crystal	system	theory	remark	result
SiHF₂* dissociation to SiHF* + F* at the (110) surface of molybdenum	-	RPBE//rev-vdW-DF2	not checked against measurements	reaction energy for separately adsorbed reactants and products -0.04 eV
dissociation of adsorbed AlCl2I into adsorbed AlClI and Cl on the Al/Ni-terminated NiAl(110) surface	-	optB88-vdW//rev-vdW-DF2	this method puts whole depositions too far uphill; a pose with a barely broken bond is lower	reaction energy for separately adsorbed reactants and products 0.31 eV
dissociation step *CH₃C(CH)O → *CH₃CO + *CH on the (111) facet of Ir	-	RPBE//rev-vdW-DF2	not checked against measurements	reaction energy for separately adsorbed reactants and products -0.42 eV
bare Ru(0001)	reaction HfCl4 → HfCl3* + Cl* at a full inhibitor layer of bis(dimethylamino)dimethylsilane (bound by SiMe2(NMe2)2 → SiC6H17N2* + ½ H2; 1.9 per nm²), 1.57 nm² cell	optB88-vdW//r2SCAN+rVV10	not checked against measurements; the inhibitors move aside, over an unknown barrier	energy of the adsorbed products relative to the separated reactants -1.12 eV
CH₃CCH₂* dissociation to CH₃CCH* + H* at the (110) surface of tungsten	-	optB88-vdW//rev-vdW-DF2	not checked against measurements	reaction energy for separately adsorbed reactants and products -1.34 eV
Si(100)-(2×1), with one Cl on each dimer atom	etch step (*Si)2GeCl2 → the surface without it + GeCl2(g) (GeCl2 leaving; once the site has reacted with 1 Cl2; Ge in place of the reacting Si atom), 1.18 nm² cell	HSE06-D3(BJ)//r2SCAN+rVV10	not checked against measurements; includes the strain of a crowded layer	energy change of the surface reaction up to the adsorbed products, without desorption 0.44 eV
methylated a-SiO₂ representing SiOCH, with surface densities of 2.8 nm⁻² for Si-CH₃ and 1.4 nm⁻² for OH	reaction BuSH → SBu* + H* (by S-H scission, opening one of the surface's Si-O bonds; BuSH = butanethiol), 1.45 nm² of surface per supercell	rev-vdW-DF2//r2SCAN+rVV10	not checked against measurements; one patch of a glass that a learned potential made; the slab may have a lower form	energy of the adsorbed products relative to the separated reactants -0.23 eV
bare Cu(111) surface	reaction Et2S → C4H9S* + H* (by C-H scission; Et2S = diethyl sulfide), 0.88 nm² of surface per supercell	optB88-vdW//r2SCAN+rVV10	not checked against measurements	ΔE_rxn (separated reactants → adsorbed products, surface annealed) -0.19 eV